First-principles data

MACE-MPA-0 (machine-learned potential) gives Ti5C2N3 (No. 139) an enthalpy of formation of -1.44 eV per atom.
CHGNet 0.3.0 (machine-learned potential) predicts that MnP-type nickel monogermanide (uniaxial [100] strain of +0.8%) has an E_strain of 0.175 meV per atom and an applied uniaxial stress (σ > 0 for tension) of 0.460 GPa.
WC predicts that Heusler AlRu2Ta (No. 225) (at 15 gigapascals) (remark: without LO-TO splitting) has an ω_max(Γ) of 336 1/cm.
PET-OMAD-S (machine-learned potential) gives Sc5N4P (No. 12) (uniaxial [010] strain of -0.5%) an E_strain of 0.267 meV per atom and an applied uniaxial stress (σ > 0 for tension) of -1.296 GPa.